Computed values

With r2SCAN+rVV10, we obtain for AlGeTe₃ [P-31m] a total magnetic moment per atom of 0.0 Bohr magnetons per atom.